{"compound": "Bi3SbTe6", "system": "sheet, +2.4% uniaxial strain along a shortest lattice vector, other dimensions held", "method": "DFT (PBE)", "mean nearest-neighbour distance [Å]": 3.087, "vertical distance between the top and bottom atoms [Å]": 7.454, "smallest first-neighbour distance of tellurium [Å]": 2.972, "distance from Te to its farthest first-shell neighbor [Å]": 3.305}
{"compound": "Pb2TiSnO6", "space_group": "Amm2", "method": "DFT (PBEsol)", "remark": "doubtful: the cell's symmetry or starting geometry may have kept it from a lower structure", "mean nearest-neighbour distance [Å]": 2.045, "smallest first-neighbour distance of oxygen [Å]": 1.791, "distance from O to its farthest first-shell neighbor [Å]": 2.264}
{"compound": "Cd₄Sc", "space_group": "I4/m", "system": "uniaxial strain ∥ [001]: -3%, transverse dimensions constant", "method": "DFT (PBEsol)", "mean nearest-neighbour distance [Å]": 2.936, "smallest first-neighbour distance of scandium [Å]": 3.036, "distance from Sc to its farthest first-shell neighbor [Å]": 3.116}
{"compound": "β-TaNO", "system": "uniaxial strain ∥ [100]: +1.5%, transverse dimensions constant", "method": "DFT-LDA", "mean nearest-neighbour distance [Å]": 2.022, "smallest first-neighbour distance of oxygen [Å]": 2.008, "distance from O to its farthest first-shell neighbor [Å]": 2.140}
{"compound": "KSbO3", "space_group": "R-3", "system": "+6.75% shear strain between [0001] and [11-20]", "method": "DFT (PBE)", "mean nearest-neighbour distance [Å]": 2.130, "smallest first-neighbour distance of antimony [Å]": 2.025, "distance from Sb to its farthest first-shell neighbor [Å]": 2.057}
{"compound": "NbHfVO₆", "space_group": "Cm", "system": "using the VTiNbO₆ cell parameters", "method": "DFT (PBE)", "mean nearest-neighbour distance [Å]": 1.967, "mean Hf-site bond distance (CN = 6) [Å]": 2.056}
{"compound": "PtZrS₄", "system": "two-dimensional crystal, uniaxial strain of +2% in the sheet plane, transverse to the shortest primitive vector, no Poisson relaxation", "method": "DFT (PBEsol)", "mean nearest-neighbour distance [Å]": 2.435, "vertical distance between the top and bottom atoms [Å]": 2.958, "smallest first-neighbour distance of zirconium [Å]": 2.549, "distance from Zr to its farthest first-shell neighbor [Å]": 2.568}
{"compound": "ZnGeN₂", "space_group": "Pna2₁", "system": "using the ZnSiN₂ cell parameters", "method": "DFT (PBEsol)", "mean nearest-neighbour distance [Å]": 1.845, "mean Ge-site bond distance (CN = 4) [Å]": 1.815}
{"compound": "NiCoRuSi₆", "space_group": "P3m1", "system": "shear strain of +3.6% between the [11̄00] and [112̄0] directions", "method": "DFT (PBE)", "mean nearest-neighbour distance [Å]": 2.329, "smallest first-neighbour distance of ruthenium [Å]": 2.395, "distance from Ru to its farthest first-shell neighbor [Å]": 2.512}
{"compound": "InGaAlAs3", "space_group": "Cm", "system": "on the lattice of InGaAlP3", "method": "DFT (PBEsol)", "mean nearest-neighbour distance [Å]": 2.389, "mean As-site bond distance (CN = 4) [Å]": 2.423}
{"compound": "Sn₂CdMnO₆", "space_group": "R3", "system": "using the CaCdSn₂O₆ cell parameters", "method": "DFT (PBE)", "mean nearest-neighbour distance [Å]": 2.132, "mean Mn-site bond distance (CN = 6) [Å]": 2.325}
{"compound": "PdAl", "space_group": "R-3m", "system": "on the lattice of AuAl", "method": "DFT (r2SCAN)", "mean nearest-neighbour distance [Å]": 2.698, "mean Pd-site bond distance (CN = 6) [Å]": 2.698}
{"compound": "Sn2Ge5Si5", "space_group": "P1", "system": "+2.25% shear strain between [010] and [001]", "method": "DFT (r2SCAN)", "mean nearest-neighbour distance [Å]": 2.443, "smallest first-neighbour distance of germanium [Å]": 2.402, "distance from Ge to its farthest first-shell neighbor [Å]": 2.571}
{"compound": "HfZrVN3", "space_group": "P3m1", "system": "+4.5% shear strain between [11-20] and [0001]", "method": "DFT (r2SCAN)", "remark": "doubtful", "mean nearest-neighbour distance [Å]": 2.142, "smallest first-neighbour distance of zirconium [Å]": 2.194, "distance from Zr to its farthest first-shell neighbor [Å]": 2.351}
{"compound": "ordered Zr₀.₅Hf₀.₅O₂", "space_group": "P2₁", "system": "using the ZrTiO₄ cell parameters", "method": "DFT (r2SCAN)", "mean nearest-neighbour distance [Å]": 2.032, "mean Hf-site bond distance (CN = 7) [Å]": 2.098}
{"compound": "TiZn2", "space_group": "P63/mmc", "system": "-1.5% uniaxial strain along [11-20], other dimensions held", "method": "DFT (PBE)", "mean nearest-neighbour distance [Å]": 2.610, "smallest first-neighbour distance of zinc [Å]": 2.427, "distance from Zn to its farthest first-shell neighbor [Å]": 2.947}
{"compound": "BiLiSeTe", "space_group": "Pmn2₁", "system": "uniaxial strain ∥ [001]: +3%, transverse dimensions constant", "method": "DFT (PBEsol)", "mean nearest-neighbour distance [Å]": 2.702, "smallest first-neighbour distance of bismuth [Å]": 2.777, "distance from Bi to its farthest first-shell neighbor [Å]": 3.599}
{"compound": "Ti₂PbBaO₆", "space_group": "I4mm", "system": "(110) plane strained biaxially by +2%, remaining dimensions unchanged", "method": "DFT (PBE)", "mean nearest-neighbour distance [Å]": 2.027, "smallest first-neighbour distance of lead [Å]": 2.446, "distance from Pb to its farthest first-shell neighbor [Å]": 2.479}
{"compound": "L12 ZnPt3", "space_group": "Pm-3m", "method": "DFT (PBEsol)", "mean nearest-neighbour distance [Å]": 2.740, "lattice parameter a [Å]": 3.876, "mean Zn-site bond distance (CN = 12) [Å]": 2.740, "experiment": "a = 3.893 Å (L1_2, below about 800 C)"}
{"compound": "AlPtMo₃Nb₃", "space_group": "Pmm2", "system": "(100) plane strained biaxially by -2.25%, remaining dimensions unchanged", "method": "DFT (PBEsol)", "mean nearest-neighbour distance [Å]": 2.531, "smallest first-neighbour distance of niobium [Å]": 2.438, "distance from Nb to its farthest first-shell neighbor [Å]": 3.066}
{"compound": "wurtzite MgTe", "space_group": "P63mc", "system": "+2% biaxial strain in the (0001) plane, other dimensions held", "method": "DFT (PBE)", "mean nearest-neighbour distance [Å]": 2.849, "smallest first-neighbour distance of magnesium [Å]": 2.849, "distance from Mg to its farthest first-shell neighbor [Å]": 2.858}
{"compound": "ordered Cd₀.₅Zn₀.₅Ga₂O₄", "space_group": "F4̄3m", "system": "uniaxial strain ∥ [110]: +2.4%, transverse dimensions constant", "method": "DFT (PBEsol)", "mean nearest-neighbour distance [Å]": 2.013, "smallest first-neighbour distance of gallium [Å]": 1.991, "distance from Ga to its farthest first-shell neighbor [Å]": 2.057}
{"compound": "GaIn₂P₃", "space_group": "Imm2", "system": "using the In₂GaAs₃ cell parameters", "method": "DFT (PBEsol)", "mean nearest-neighbour distance [Å]": 2.511, "mean P-site bond distance (CN = 4) [Å]": 2.577}
{"compound": "SnNbSe₄", "system": "two-dimensional crystal, using the VSnSe₄ cell parameters", "method": "DFT (PBEsol)", "mean nearest-neighbour distance [Å]": 2.598, "vertical distance between the top and bottom atoms [Å]": 3.235, "mean Nb-site bond distance (CN = 6) [Å]": 2.581}